Crystal & Case & Functional & Remark & Result \\
\hline
cyclo[C(CHC)CHCHCHCH] surface species on ruthenium (0001) & - & optB88-vdW//rev-vdW-DF2 & the same calculation in rev-vdW-DF2 missed its lab check & E_form using CH4 gas and H2 gas as references 5.77 eV \\
gaseous CHFI & name: fluoroiodomethyl radical & CCSD(T)//ωB97X-D3(BJ) & not checked against measurements & vertical ionization potential 8.54 eV; vertical electron affinity EA_v 0.43 eV; EA_adiab 1.58 eV; VDE of the anion 2.64 eV \\
Mo (110), bare & reaction AcOH → C2H3O* + O* + H* (in which further bonds part too; AcOH = acetic acid), at a gas pressure of 10 Pa, in a 1.12 nm² simulation cell & transition-state theory on optB88-vdW//r2SCAN+rVV10 & r2SCAN+rVV10 missed its lab check on sticking probabilities & log10 of the probability of reaction per gas-surface collision at 250 °C 0.0 \\
Ni interstitial in hydrogenated amorphous silicon nitride (a-SiN:H, 20 at.% H) & q = +1, cell-to-cell mean & r2SCAN+rVV10 on r2SCAN geometries & not checked against measurements; the glass is a bond-switching model & E_m (10 Å, from lowest-energy site) 1.56 eV \\
low-density amorphous InGaZnO4 (5.24 g/cm³) & In atom (bonded to 5 O; 3.52 Å from the defect) at interstitial H (charge -1; as H on metal; nearest metals Zn at 1.6 Å, Zn at 2.6 Å, Ga at 2.7 Å, Zn at 3.1 Å and In at 3.1 Å) & DFT-r2SCAN & such values missed their lab check, which had only other elements; a learned potential made the glass; usually not the lowest form at this charge & ¹¹⁵In NQCC (C_Q) 210 MHz; electric field gradient asymmetry parameter 0.68 \\
[Hf(C2H3O2)(OH)3(H2O)2] in water & distorted octahedral, singlet, ligand bound by 1 carboxyl O; ligand, in any protonation state: acetate & B3LYP-D4/C-PCM with no outer waters & - & largest harmonic wavenumber 3845 cm⁻¹ \\
amorphous 3:1:1 indium-gallium-zinc oxide & O atom (bonded to 3 In and 1 Zn at 2.01 to 2.28 Å), quenched sample no. 3, free of defects & r2SCAN with semicore states & such values missed their lab check; a learned potential made the glass & ¹⁷O QCC (C_Q) -2.98 MHz \\
additional lithium atom in the amorphous Si4O5N2 matrix & q = 0, cell-to-cell mean & DFT-r2SCAN & a learned potential made the glass; charge or spin leaves the guest in some cells & q_Bader(Li) at the starting point of migration 0.92 e; total spin magnetic moment at the initial NEB endpoint 1 μB; Li nearest-neighbor distance before migration 1.96 Å; distortion energy of the amorphous matrix in the initial state of migration 2.85 eV \\
hydrogen-terminated silicon (110) surface with one H atom on each topmost Si & SnCl4 adsorbed, 1.25 nm² supercell & r2SCAN+rVV10 & not checked against measurements & E_ads of the molecule (negative = bound) -0.35 eV \\
O vacancy that has trapped two H in amorphous Ga–Zn oxide of composition Ga:Zn = 1:2 & averaged across sites, E_F at the CBM, relative to half the O2 and half the H2 energies & DD-PBE0 & a learned potential made the glass; not checked against measurements & defect formation energy, q = +2 4.78 eV; defect formation energy, q = 0 3.66 eV \\
amorphous hydrogenated silicon carbide (a-SiC:H) containing 42 at.% hydrogen (Si40C44H60 model) & reaction Si-H + H2O → Si-OH + H2 of one molecule with one Si-H bond, for one representative 1.48 Å bond, attacked Si with Si–H 1.48 Å and Si–C 1.85, 1.87 and 1.89 Å, leaving H bonded to 1 Si & PBE0-D3(BJ) on r2SCAN+rVV10 geometries & the same calculation in r2SCAN+rVV10 missed its lab check on reaction energies; the glass is a bond-switching model & E_products − E_reactants (free molecule and empty glass as reactants, byproduct removed to the gas phase) -0.72 eV \\
gas-phase ion-pair formation e⁻ + BMe2(OSiH3) → BMe2⁺ + SiH3O⁻ + e⁻ & - & r2SCAN-D4//ωB97X-D3(BJ) & not checked against measurements & thermochemical threshold E_th(0 K) 9.10 eV \\